First-principles data

Calculations on Ag₄O₅Te (I4/m) with rev-vdW-DF2 yield a density of states within about 0.2 eV of the Fermi level of 0.237 states/eV per atom. Calculations on Ta incorporated on the W sublattice (TaW) in O₆Ra₂ScW (Fm-3m) (1 of 4 replaced) with r2SCAN yield a lattice constant a of 8.297 Å, a mean distance from the doped site to its 6 nearest neighbours of 2.014 Å and a change in volume per atom of 0.464 %. With PBEsol+U, we obtain for an AgCoF₄(010) slab (Cmmm) (thickness t = 10.9 Å) (remark: not the ground state; doubtful: it includes the strain energy of another functional's geometry) a surface energy of 0.26 J/m2. Calculations on a half-Heusler AsLiZn(110) slab (F-43m) (thickness t = 8.3 Å) with PBEsol yield a surface energy of 0.58 J/m2. Calculations on the (11-20) surface of CrV2MoN4 (P3m1) (5.5 Å film) with PBEsol yield a mean distance to the nearest neighbour of 1.937 Å, a distance between the film's outermost nuclei of 4.032 Å and a shortest distance between two atoms of 1.887 Å. With r2SCAN, we obtain for Pb incorporated on the Ta sublattice (PbTa) in GeMn₂Ta (P4/mmm) (1 of 8 replaced) (remark: doubtful: the average over energy may be far from the value at the Fermi level itself, and can even change the other way) a spin polarisation near the Fermi level of -12.08 %. Calculations on an AgPt₂Ru₃(010) slab (Cm) (thickness t = 6.8 Å) with PBEsol yield a work function of 4.75 eV. Calculations on AlS₄SrV (P4/nbm) with LDA yield a largest spin moment on one atom of 1.727 μB. With r2SCAN, we obtain for Y2Co3Rh (R-3m) (remark: not the ground state; doubtful) an elastic constant C44 of 28.59 GPa, a highest zone-centre vibration of the computed cell of 263.9 cm⁻¹, a Poisson's ratio (Hill average) of 0.364, a longitudinal speed of sound in a polycrystal of 4.669 km/s, a transverse speed of sound in a polycrystal of 2.160 km/s and an elastic Debye temperature of 286.1 K. Calculations on a ClCuI(100) slab (P-1) (thickness t = 16.2 Å) with HSE06 yield a theoretical band gap of 0.00 eV. With r2SCAN, we obtain for the (001) surface of InSeO3F (P-1) (13.1 Å film) an ionization energy of 7.28 eV. With r2SCAN, we obtain for the (010) surface of ScSeS (P-1) (9.6 Å film) an electron affinity of 4.10 eV. With PBEsol, we obtain for CaIrPtSi₂ (P4/nmm) a formation energy of -0.99 eV/atom. Calculations on a nanosheet of ordered ReS₀.₅Te₁.₅ (P-1) (2L) with r²SCAN+D3(BJ) yield a hole mass (harmonic mean over directions) of 2.257 m_e. With MACE-MPA-0 (machine-learned potential), we obtain for Ag₈CuLa₁₀Zn (I4/mmm) a shear modulus (Hill average) of 16.85 GPa, a Young's modulus (Hill average) of 45.18 GPa, a highest zone-centre vibration of the computed cell of 113.9 cm⁻¹, an energy of mixing from La5Ag4Cu and La5Ag4Zn in the P4/mmm structure of 1.986 meV/atom, a Poisson's ratio (Hill average) of 0.341 and a longitudinal speed of sound in a polycrystal of 3.121 km/s. Calculations on F substituting for H in CeIrAlH2 (P63/mmc) (1 in 12) with SevenNet-0 (machine-learned potential) yield a substitution energy of -2.63 eV. With r2SCAN, we obtain for a nanosheet of PtS₄Se₂Ta₂ a density of states within about 0.4 eV of the Fermi level of 0.123 states/eV per atom. Calculations on Au₃BaGa₂ (P6/mmm) with r2SCAN yield a lattice constant a of 6.221 Å and a lattice constant c of 3.901 Å. Calculations on a neutral Nb-on-vanadium antisite (Nb_{V}) in HfN₄Nb₂V (P3m1) (32-atom simulation cell) with LDA yield a density of states within about 0.4 eV of the Fermi level of 0.301 states/eV per atom. Calculations on Cd substituting for Al (next to 6 Al, 6 Cu and 2 Ni) in Ir2NiCu2Al5 (Amm2) (1 in 20) with TM (remark: doubtful: it includes the strain energy of another functional's geometry) yield a substitution energy of 0.70 eV. Calculations on AgAl₂Au₂CuIn₂Te₈ (C2) with HSE06 yield a volume of 31.1 Å³/atom. Calculations on a neutral Ta monovacancy (VTa) in Ga₄TaZn₂ (I4/mmm) (28-atom simulation cell) with r2SCAN yield a mean outward shift of the defect site's first shell of neighbours of -0.115 Å and a largest shift of a host atom of 0.132 Å. With AK13, we obtain for BeMg₅S₃Te₃ (Cm) a median energy of the optical transitions of 7.206 eV. With HISS, we obtain for Pb incorporated on the In sublattice (PbIn) (site 1 of 5) in ordered In₂.₅Al₀.₅N₂As (P3m1) (1 of 15 replaced) a density of states within about 0.4 eV of the Fermi level of 0.096 states/eV per atom.